First-principles data

With transition-state theory on r²SCAN+rVV10, we obtain for one CO molecule in densified SiO2 glass (one cell, at the bottleneck, ring composition Si7O7, d(center–nearest atom, pristine glass) = 1.92 Å, contact d_min(O···O) = 2.35 Å) (remark: not checked against measurements; the glass is a bond-switching model; uncertain by an order of magnitude or more; a real film may be far more permeable) a log10 permeability coefficient (mol m⁻¹ s⁻¹ Pa⁻¹) for that cell at 25 °C, dilute gas of -56.2, a log10 permeability coefficient (mol m⁻¹ s⁻¹ Pa⁻¹) for that cell at 200 °C, dilute gas of -41.3, a log10 permeability coefficient (mol m⁻¹ s⁻¹ Pa⁻¹) for that cell at 400 °C, dilute gas of -33.7 and a log10 permeability coefficient (mol m⁻¹ s⁻¹ Pa⁻¹) for that cell at 900 °C, dilute gas of -26.0.